DFT results

elementary step CoH(PF$_3$)$_2$* → CoH(PF$_3$)* + PF$_3$* on CoSi(100) with mixed Co/Si termination; optB88-vdW//rev-vdW-DF2 (remark: this method puts whole depositions too far uphill); reaction energy (each species adsorbed separately) -0.28 eV
non-crystalline Al$_2$O$_3$ with 7.2 surface OH groups per square nanometer, reaction O-H* + Hf(MeCp)2Me(OMe) → O-Hf(MeCp)2(OMe)* + CH4 (Hf(MeCp)2Me(OMe) = methoxo(methyl)bis(methylcyclopentadienyl)hafnium), surface cell area 2.22 nm², p = 10 Pa; transition-state theory on HSE06-D3(BJ)//r²SCAN+rVV10 (remark: r2SCAN+rVV10 missed its lab check on sticking probabilities; includes a rearrangement of the surface; one patch of a glass that a learned potential made; the slab has a lower form); log10 of the net rate per site in s⁻¹, ignoring competing reactions (150 °C) 3.6; log10 of the net rate per site in s⁻¹, ignoring competing reactions (250 °C) 2.0; log10 of the net rate per site in s⁻¹, ignoring competing reactions (350 °C) 0.8; log10 of the net rate per site in s⁻¹, ignoring competing reactions (450 °C) 0.0
gaseous Ru(O2CH)2⁺, quartet, cation of: bis(formato)ruthenium; ωB97X-D3(BJ); Ru-O distance (center to ligand) 2.012 Å; smallest O-Ru-O angle 64 degrees; largest O-Ru-O angle 180 degrees
clean GaN(10$\bar{1}$0) surface, C atom (in C4H12NSi; bonded to 3 H and Si; one of 2 alike) of reacted SiMe3(NMe2) (split into C4H12NSi (on Ga and N) and CH3 (on Ga)), coverage = 1.01/nm2; r²SCAN ΔSCF on r²SCAN+rVV10 geometries (remark: not checked against measurements; other products may be lower); core-level C 1s binding-energy shift (relative to C bonded to 3 H and Si in gaseous SiMe3(NMe2)) -0.33 eV; initial-state part of the C 1s shift (relative to C bonded to 3 H and Si in gaseous SiMe3(NMe2)) 1.00 eV; final-state (screening) part of the C 1s shift (relative to C bonded to 3 H and Si in gaseous SiMe3(NMe2)) -1.33 eV
germanium (Fd$\bar{3}$m, No. 227), interstitial argon at an extrinsic stacking fault (ESF) on the (111) plane, in the q = 0 charge state; HSE06 on r²SCAN geometries (VASP) (remark: not checked against measurements); segregation energy (on the lowest site in or beside the fault, negative if bound) -1.423 eV
gas-phase proton-transfer reaction PtCl2(CO)2 + HCOOH → Pt(HCOO)Cl(CO)2 + HCl; transition-state theory with Eckart tunneling on ωB97M-V//ωB97X-D3(BJ) (remark: this method missed its lab check on rates); log10 of the reaction probability per collision (100 °C, high-pressure limit) -11.1; log10 of the reaction probability per collision (200 °C, high-pressure limit) -10.0; log10 of the reaction probability per collision (300 °C, high-pressure limit) -9.2; log10 of the reaction probability per collision (400 °C, high-pressure limit) -8.7
elementary step CH$_3$OH* + * → CH$_2$OH* + H* on Mo(111); rev-vdW-DF2; C-H distance in the transition state (breaking bond) 1.48 Å; magnitude of the transition state's imaginary frequency (rigid slab) 824 cm-1; net Bader charge on the adsorbate in the transition state -0.29 e; zero-point correction to the forward barrier -0.18 eV
one germanium atom incorporated substitutionally on the silicon sublattice of TiSi$_2$ (C54 phase) 0.5 Å below the Si/Ti-terminated (131) surface, axis convention a < b < c; rev-vdW-DF2 (remark: run without spin, though it may be magnetic); height of Ge above the clean surface's top atoms -0.43 Å; displacement of Ge from the lattice site 0.13 Å; distance from Ge to the nearest Si 2.56 Å; distance from Ge to the nearest Ti 2.59 Å; Bader charge of Ge -0.50 e; largest displacement of a host atom 0.11 Å
the gas-phase dissociative ionization e⁻ + Bi(SiH3)2 → Bi(SiH3) + SiH3⁺ + 2 e⁻; ωB97M-V//ωB97X-D3(BJ) (remark: not checked against measurements); thermochemical threshold energy at 0 K 10.01 eV
stepped Ir(211) with one Ir atom at a depth of 0.7 Å replaced by Cu; RPBE on rescaled rev-vdW-DF2 geometries (remark: the same calculation in rev-vdW-DF2 missed its lab check on pure metals); substitution energy (Cu taken from solid Cu, Ir returned to solid Ir) 0.03 eV; segregation energy (from the like site 4.6 Å deep, negative if this site is favored) -0.51 eV
gaseous HfCpCl3, name: trichloro(cyclopentadienyl)hafnium; ωB97M-V without VV10//ωB97X-D3(BJ) (remark: not checked against measurements); mean static electronic polarizability 19.1 Å³
WC (P-6m2), free-standing 0.51 nm thick (10-10) film, 4 atomic layers, unlike faces with the top one C-terminated; PBEsol + non-self-consistent spin-orbit coupling on rescaled r²SCAN geometries (remark: functionals differ widely on its moments; run without spin, though it may be magnetic); density of states at the Fermi level 0.887 states/(eV atom)
surface-hydroxylated m-HfO$_2$($\bar{1}$11) (2.3 OH_t and 2.3 OH_br per nm²), surface Hf atom (bonded to 6 O, and to F of the adsorbate; 1.5 Å below the adsorbate-free surface's top heavy atom; one of 2 alike) beside reacted XeF2 (split into Xe (on Hf) and 2 × F (on Hf)), coverage = 0.76/nm2; r²SCAN+rVV10 (remark: other products may be lower); shortest bond length Hf-O 2.12 Å; longest bond length Hf-O 2.21 Å; bond length Hf-F (to the adsorbate) 1.94 Å
an extra Ru atom in amorphous HfO2, charge 0, mean over cells' lowest sites; r2SCAN meta-GGA (remark: a learned potential made the glass); Bader charge of Ru 0.27 e; net spin moment 0 μB
amorphous InGaZnO$_4$ with a low mass density of 5.24 g cm⁻³, O atom (bonded to 4 In; 3.52 Å from the defect) at interstitial H (charge +1; as a hydroxyl; nearest metals Zn at 2.4 Å, Zn at 2.4 Å, In at 2.7 Å, In at 2.7 Å and In at 2.7 Å); r2SCAN meta-GGA (remark: not checked against measurements; a learned potential made the glass; without the cell's charged background, about 0.2 eV higher per unit of positive charge; with the core hole its sign may differ); initial-state O 1s binding-energy shift (relative to its element's mean in the defect-free film) 0.20 eV; initial-state O 1s binding-energy shift (relative to the same atom without the defect) 0.17 eV
aqueous conversion of [Co(C3H2O4)(OH)(H2O)3]⁻ (octahedral, quartet, ligand bound by 2 carboxyl O) to [Co(C3H2O4)(OH)(H2O)2]⁻ (trigonal bipyramidal, quartet, ligand bound by 2 carboxyl O), balanced by liquid water; ligand, in any protonation state: malonate; ωB97M-V/SMD//B3LYP-D4 with 12 explicit outer waters and a learned potential's vibrations (remark: not checked against measurements; unsure by about 10 kJ/mol); standard Gibbs energy change at 25 °C 3.0 kJ/mol